DFT results

## Sr₃Ta₂TiO₉ (space group No. 164)
PBEsol results
density of states within about 0.4 eV of the Fermi level: 0.219 states/eV per atom

## Li2MoTe4 (space group I-42m)
rev-vdW-DF2 results
volume: 32 Å³ per atom

## Fe₄Ni₂AlGa (space group No. 115)
r²SCAN-L results
net moment: 1.2 μB per atom

## SrCrO₂ (space group No. 123), using the SrCuO₂ cell parameters
PBEsol+SOC results
density of states within about 0.2 eV of the Fermi level: 0.749 states/eV per atom
largest spin moment on one atom: 2.668 μB
largest orbital moment on one atom, in size: 0.044 μB

## HfZrW₂C₂N₂ (space group No. 12), using the HfZrTi₂C₂N₂ cell parameters
HSE06 results
calculated band gap: 0.0 eV

## HfZr7Si8 (space group Cm)
PBEsol results
energy of formation: -1.0 eV per atom

## Zn₂Hg₂SeTe₃ (space group No. 156)
PBEsol results
volume: 30 Å³ per atom

## BaCaAl₄Se₄Te₄ (space group No. 21), [010] axis strained uniaxially by +0.75%
PET-OMAD-S (machine-learned potential) results
volume: 30 Å³ per atom